crystal & symmetry & method & AFQMC correction to the cohesive energy [eV per atom] \\
\hline
Li4B2O5 & C2/c & AFQMC on cohesion (against r²SCAN) & 0.00 \\